Calculated properties

According to DFT (LDA), ScURe4 [No. 186] (remark: doubtful: it includes the strain energy of another functional's geometry) has a mixing energy relative to URe2 and ScRe2 in the P63/mmc structure of 101.1 meV atom⁻¹.